First-principles data

Compound, Space group, Case, Theory, Remark, Result
"freestanding ZrO₂ membrane with (101) faces and 6 cation layers, derived from the tetragonal P42/nmc polymorph", -, "indexed using lattice parameters 3.6, 3.6 and 5.2 Å, nothing adsorbed, 1 Ba-for-Zr substitution(s) with 1 O vacancy per 45 Å² cell, dopants at the film center", r2SCAN+rVV10, not checked against measurements; includes the doped film's leaving its phase, solution energy (taking up rock-salt BaO and giving off monoclinic ZrO2) 0.754 eV per Ba; magnitude of the change on doping in the vacuum-level step 0.45 eV
ZrC, No. 225, cadmium replacing zirconium (Cd_Zr), DFT-r2SCAN, -, Bader charge of Cd 0.83 e; magnetic moment of Cd 0 μB; relaxation volume 2.8 Å³; shortest Cd-C distance 2.47 Å
amorphous ternary oxide containing indium and zinc in a mole ratio of 2 to 1, -, "O atom (bonded to 3 In; 2.98 Å from the defect) at interstitial H (charge -1; as H on metal; nearest metals Zn at 1.7 Å, In at 2.0 Å, Zn at 2.5 Å, In at 3.1 Å and In at 3.3 Å)", LAK on r2SCAN geometries, such values missed their lab check; a learned potential made the glass; usually not the lowest form at this charge; includes a lasting rearrangement of the glass, quadrupole coupling C_Q of ¹⁷O 3.19 MHz
one CH4 molecule on free-standing monolayer h-BN with a 13-atom hole (the three rings about one B) whose 9 rim atoms each carry one H, -, in its physisorption well on the way out, r2SCAN+rVV10, -, net spin moment 0.00 μB
"hydroxylated monoclinic HfO2(-111), with 2.3 terminal OH and 2.3 bridging OH per nm²", -, "surface O atom (bonded to H and Hf, and to Ge of the adsorbate; 0.2 Å above the adsorbate-free surface's top heavy atom) beside intact adsorbed GeCl4, coverage 0.76 per nm²", HSE06 ΔSCF on r2SCAN+rVV10 geometries, "its lab check passed, but had no case like this; at best metastable, as a reacted form is lower", "core-level O 1s binding energy (from the vacuum level of the adsorbate-free surface, calibrated to one measured line) 537.30 eV; core-level O 1s binding-energy shift (relative to the substrate's own line) 2.10 eV"
elementary step N₂O* → NO* + N* on the Ru(0001) surface precovered by 3.1 Me-amd nm⁻², -, "1.59 nm² cell, Me-amd: N,N'-dimethylacetamidinate", harmonic transition-state theory on r2SCAN+rVV10//rev-vdW-DF2, "the same calculation in rev-vdW-DF2 missed its lab check on clean surfaces' barriers; the layer rearranges into a higher form than its reference, and a lower one may exist", "log10 of the backward rate constant in s⁻¹ (300 °C, per site at unit coverages) -10.3"
amorphous In-Ga-Zn oxide (In:Ga:Zn = 2:3:1), -, "Ga atom (neighbours O at 1.89, 1.91, 1.94, 1.94 and 2.19 Å; nearest metal Ga at 3.05 Å), defect-free, quenched sample 5", r2SCAN ΔSCF, not checked against measurements; a learned potential made the glass, core-level Ga 2p binding-energy shift (relative to its element's mean in the defect-free film) 0.28 eV
2×1-reconstructed Si(100) slab with both atoms of every dimer singly Cl-terminated, -, "surface Cl atom (bonded to Al of the adsorbate; 2.7 Å above the adsorbate-free surface's top heavy atom) beside reacted AlHMe2 (split into CH4AlCl (with Cl from the slab, on Cl) and CH3 (on Si)), 0.85 nm⁻² coverage", HSE06 ΔSCF on r2SCAN+rVV10 geometries, "its lab check passed, but had no case like this; other products may be lower", "core-level Cl 2p3/2 binding energy (from the vacuum level of the adsorbate-free surface, calibrated to one measured line) 203.84 eV"